First-principles data

Task: estimate the DFT-PBEsol result for an aluminum-for-germanium substitution (AlGe) (site 1 of 2) in Ge5SiN8 (space group I-4) (sublattice concentration 1/10).
Answer: a 6.780 Å, c-axis lattice parameter 6.710 Å, ⟨d_NN⟩ (dopant site, 4-fold coordination) 1.865 Å and per-atom volume change ΔV/V_0 0.287 %

Task: estimate the SevenNet-l3i5 (machine-learned potential) result for LiNbS3 (space group R3c) (remark: without LO-TO splitting).
Answer: highest Γ-point phonon frequency 433 cm^-1

Q: What does DFT-PBEsol give for the (010) surface of TaWO4 (space group Cmmm) (10.6 Å film) (remark: doubtful)?
A: The density of states N(E) averaged over approximately E_F ± 0.2 eV is 0.411 states/eV per atom.

Task: estimate the PET-MAD-S 1.6 (machine-learned potential) result for the Hf2ZrC3(001) surface (space group Immm) (5.0-Å-thick slab).
Answer: surface energy σ 3.92 J/m2

Task: estimate the DFT-PBEsol result for the (001) surface of Co3Se4 (space group C2/m) (5.3 Å film).
Answer: E_vac − E_F 4.97 eV

Task: estimate the DFT-r2SCAN result for chalcopyrite CdSnAs2 (space group I-42d).
Answer: mean atomic volume 28.4 A^3/atom

In experiments on Al2O3 (amorphous), the electron affinity is 3 eV.
Q: What does HSE06+D3(BJ) give for the theta-Al2O3(100) surface (17.4-Å-thick slab)?
A: The EA is 2.19 eV.

Q: What does DFT-PBEsol give for a neutral zinc-site vacancy (VZn) in ZnGa2O4 spinel (28-atom host supercell, chemical potentials taken from the elemental phases)?
A: The formation enthalpy is 6.57 eV.